First-principles data

According to RPBE//rev-vdW-DF2, the elementary step MoO2(acac)2(ads) → MoO(acac)2(ads) + O(ads) on Al-precovered Mo(110) (14.3 Al per nm²) (1.75 nm² cell, acac: acetylacetonate) (remark: no saddle, as the path falls straight to the products; the top lies below the separated reactants or products) has a maximum energy along the proposed reaction path, relative to the adsorbed reactant of -0.14 eV and a peak energy of the proposed reaction pathway with respect to the gaseous reactant of -2.33 eV. According to RPBE//rev-vdW-DF2, the reaction Hf(cyclo[CCHCHCHCH])(N(CH3)2)3* → Hf(N(CH3)2)3* + cyclo[CCHCHCHCH]* on Hf/N-terminated HfN(100) (remark: an adsorbate's ring lies on the surface, and has nearly left its metal; no saddle was found on the path) has a maximum energy along the proposed reaction path, relative to the adsorbed reactant of 0.82 eV. According to RPBE//rev-vdW-DF2, Al–Cl bond cleavage in Al(CH3CH(CH2)CH3)3Cl* to give Al(CH3CH(CH2)CH3)3* and Cl* on the Al-terminated (10-11) surface of Ni2Al3 (remark: no saddle was found on the path) has a maximum energy along the proposed reaction path, relative to the adsorbed reactant of 0.16 eV. At the r²SCAN+rVV10//rev-vdW-DF2 level, the fragmentation of adsorbed AlH(CH2CHCH2) into AlH and CH2CHCH2 adspecies on Al-terminated NiAl(100) (remark: the same calculation in rev-vdW-DF2 missed its lab check; no saddle, as the path falls straight to the products) shows a maximum energy along the proposed reaction path, relative to the adsorbed reactant of 0.00 eV. At the r²SCAN+rVV10//rev-vdW-DF2 level, the reaction Al(CH3CH(CH2)CH3)2(iPr-amd)* → Al(CH3CH(CH2)CH3)2* + iPr-amd* on Al/Cu-terminated η2-CuAl(001) (axes b < c < a) (iPr-amd: N,N'-diisopropylacetamidinate) (remark: the same calculation in rev-vdW-DF2 missed its lab check; no saddle, as the path falls straight to the products; the top lies below the separated reactants or products) shows a maximum energy along the proposed reaction path, relative to the adsorbed reactant of -0.09 eV and a peak energy of the proposed reaction pathway with respect to the gaseous reactant of -1.53 eV. According to RPBE//rev-vdW-DF2, the surface step HCl_ads → Cl_ads + H_ads on Mo3Si(110) (Si-terminated) with 11.8 N per nm² preadsorbed (A = 1.35 nm²) (remark: the surface itself rearranges; the layer rearranges into a lower form than its reference; an adsorbed state may be short-lived; the layer has a lower arrangement that the search missed; counts from the reactant's rearranged layer; the top may be too high, as its layer is in a higher form than the reactant's; may include a further rebuilding of the surface; the barrier may be far too high, as the top wasn't joined to the reactant; no saddle, as the path falls straight to the products) has a maximum energy along the proposed reaction path, relative to the adsorbed reactant of 0.48 eV. According to r²SCAN+rVV10//rev-vdW-DF2, the reaction AlH(EtCp)* → Al(EtCp)* + H* on Al/Ru-terminated RuAl(110) (remark: the same calculation in rev-vdW-DF2 missed its lab check; an adsorbate's ring lies on the surface, and has nearly left its metal; no saddle, as the path falls straight to the products; the slab's lower magnetic state isn't used; the top lies below the separated reactants or products) has a maximum energy along the proposed reaction path, relative to the adsorbed reactant of -0.13 eV. According to optB88-vdW//rev-vdW-DF2, Ir(CH2CHCH2)(CO)3* → Ir(CH2CHCH)(CO)3* + H* on Ir(211) already carrying 7.7 × 10¹⁴ NH/cm² (A = 1.82 nm²) (remark: the same calculation in rev-vdW-DF2 missed its lab check on clean surfaces' barriers; an adsorbed state may be short-lived; it may split as it lands; the barrier may be far too high, as the path may not begin at the reactant's lowest pose; the barrier may be far too high, as the top wasn't joined to the reactant; no saddle, as the path falls straight to the products; further bonds break past the saddle) has a maximum energy along the proposed reaction path, relative to the adsorbed reactant of 1.22 eV. At the RPBE//rev-vdW-DF2 level, the reaction Mo((CH3)3CN)2(N(CH3)2)2* → Mo((CH3)3CN)2(N(CH3)2)* + N(CH3)2* on Si-terminated tetragonal MoSi2(112) precovered with 3.6 I per nm² (A = 1.65 nm²) (remark: no saddle was found on the path; the reactant is unbound in this method, so this means little) shows a maximum energy along the proposed reaction path, relative to the adsorbed reactant of 1.11 eV. At the rev-vdW-DF2 level, the reaction AlH(Cp)* → Al(Cp)* + H* on Al/Cu-terminated θ-CuAl2(101) (remark: this method missed its lab check; no saddle, as the path falls straight to the products) shows a maximum energy along the proposed reaction path, relative to the adsorbed reactant of 0.20 eV. According to optB88-vdW//rev-vdW-DF2, SiHCl2(a) → SiHCl(a) + Cl(a) on Ti5Si3(0001)-Si/Ti (remark: the same calculation in rev-vdW-DF2 missed its lab check; the program warned about an electronic state; no saddle was found on the path) has a maximum energy along the proposed reaction path, relative to the adsorbed reactant of 0.35 eV. At the RPBE//rev-vdW-DF2 level, *MoO2I2 → *MoO2I + *I on Mo5Si3(110) (Si-terminated) (remark: close to its periodic image, so may depend on the cell's size; it probably has a faster way to split; no saddle, as the path falls straight to the products) shows a maximum energy along the proposed reaction path, relative to the adsorbed reactant of 0.28 eV and a peak energy of the proposed reaction pathway with respect to the gaseous reactant of -1.22 eV. According to r²SCAN+rVV10//rev-vdW-DF2, the reaction NbBr5* → NbBr4* + Br* on Si-terminated NbSi2(10-12) precovered with 6.5 Br per nm² (1.53 nm² cell) (remark: the same calculation in rev-vdW-DF2 missed its lab check on clean surfaces' barriers; the surface itself rearranges; the barrier may be far too high, as the top wasn't joined to the reactant; no saddle, as the path falls straight to the products) has a maximum energy along the proposed reaction path, relative to the adsorbed reactant of 0.46 eV. At the rev-vdW-DF2 level, Al(C2H5)3* → Al(C2H5)2* + C2H5* on Al/Ir-terminated IrAl(110) with 15.6 Ir/nm² preadsorbed (A = 1.02 nm²) (remark: this method missed its lab check on clean surfaces' barriers; a bond is so stretched that an adsorbate may be little more than its pieces; an adsorbed state may be short-lived; it may split as it lands; no saddle, as the path falls straight to the products) shows a maximum energy along the proposed reaction path, relative to the adsorbed reactant of 0.05 eV. At the r²SCAN+rVV10//rev-vdW-DF2 level, the reaction TiCpCl3* → Ti(cyclo[CCHCHCHCH])Cl3* + H* on Si-terminated C54-TiSi2(111) precovered with 8.8 Si per nm² (A = 1.36 nm²) (remark: the same calculation in rev-vdW-DF2 missed its lab check on clean surfaces' barriers; the barrier may be far too high, as the top wasn't joined to the reactant; no saddle, as the path falls straight to the products) shows a maximum energy along the proposed reaction path, relative to the adsorbed reactant of 1.03 eV and a peak energy of the proposed reaction pathway with respect to the gaseous reactant of 0.44 eV.